Calculated properties

Calculations on In-site Zn in CdIn$_2$Se$_4$ (space group I4$_1$/amd, tetragonal) (1 out of 8) with r2SCAN+rVV10 yield a substitution energy E$_{sub}$ of 1.42 eV.
With DFT-HSE06, we obtain for Ti-site Ta (site 1 of 2) in RhTi$_3$ (space group Cmcm, orthorhombic) (1 out of 24) (remark: doubtful: it includes the strain energy of another functional's geometry) a substitution energy E$_{sub}$ of 0.31 eV.
Calculations on Sn substituting for Sb (8-fold site) in CaZn2Sb2 (space group Amm2) (1 in 12) with DFT-r2SCAN yield a substitution energy E$_{sub}$ of 0.86 eV.
Calculations on P substituting for Se in 1T-VSe2 (space group P-3m1) (1 in 18) with MACE-MPA-0 (machine-learned potential) (remark: doubtful: it includes the strain energy of another functional's geometry) yield a substitution energy E$_{sub}$ of 0.92 eV.
With DFT (LDA), we obtain for Ge-site Pb in stannite Cu$_2$GeS$_4$Zn (1 out of 4) (remark: doubtful: it includes the strain energy of another functional's geometry) a substitution energy E$_{sub}$ of 1.07 eV.
With GAM, we obtain for As substituting for Te (next to 2 Cd and 2 Mg) in MgCd3Te4 (space group Amm2) (1 in 16) (remark: doubtful: it includes the strain energy of another functional's geometry) a substitution energy E$_{sub}$ of 1.82 eV.
With rev-vdW-DF2, we obtain for As-site Si in ordered AlP$_{0.5}$As$_{0.5}$ (space group P-6m2, hexagonal) (1 out of 9) (remark: doubtful: it includes the strain energy of another functional's geometry) a substitution energy E$_{sub}$ of 1.22 eV.
With DFT-r2SCAN, we obtain for P-site Pb in a sheet of AlLiP$_2$S$_6$ (1 out of 8) (remark: doubtful: it includes the strain energy of another functional's geometry) a substitution energy E$_{sub}$ of 3.25 eV.
Calculations on O-site P (next to 1 Te) in Bi$_6$O$_{12}$Te (space group R-3, rhombohedral) (1 out of 24) with DFT-PBEsol yield a substitution energy E$_{sub}$ of 4.65 eV.
Calculations on Mg-site Cd (site 2 of 6) in CuMg$_4$Y (space group Cmmm, orthorhombic) (1 out of 32) with DFT (LDA) (remark: doubtful: it includes the strain energy of another functional's geometry) yield a substitution energy E$_{sub}$ of -0.39 eV.
Calculations on In-site Zn (11-fold site) in Cu$_2$In$_3$ (space group P-3m1, trigonal) (1 out of 18) with DFT-HSE06 (remark: doubtful: it includes the strain energy of another functional's geometry) yield a substitution energy E$_{sub}$ of -0.12 eV.
Calculations on W-site Ta in AlO$_4$W (space group Cmmm, orthorhombic) (1 out of 4) with DFT-PBEsol (remark: doubtful: the cell's symmetry or starting geometry may have kept it from a lower structure) yield a substitution energy E$_{sub}$ of -2.52 eV.